First-principles data

PET-OMAD-S (machine-learned potential) run on Mg3ZnO4 (Pm-3m), +1.2% shear strain between [001] and [110] finished: strain energy per atom = 0.577 meV atom⁻¹, shearing stress (τ) = 1.628 GPa
GFN1-xTB (tight binding) run on SnSi7 (R3), -1.5% biaxial strain in the (11-20) plane finished: mean atomic volume = 20.1 Å³ per atom
GGA-PBEsol run on SmRuSi (P4/nmm), +2.4% biaxial (001) strain at constant perpendicular cell length finished: avg. NN distance r_NN = 2.639 Å, shortest Ru nearest-neighbour distance = 2.428 Å, longest Ru–neighbour distance in the first coordination sphere = 2.428 Å
r²SCAN run on Hf3Zr2N5 (Immm) (remark: doubtful: it includes the strain energy of another functional's geometry) finished: formation energy from the elements = -1.99 eV per atom